Calculated properties

## La2AsS (space group P4/mmm)
r2SCAN+rVV10 results
resistivity × MFP, worst axis: 20.9 ×10⁻¹⁶ Ω m²

## monoclinic Y6PdTe5 (space group C2/m)
r2SCAN+rVV10 results
resistivity × MFP, worst axis: 74.7 ×10⁻¹⁶ Ω m²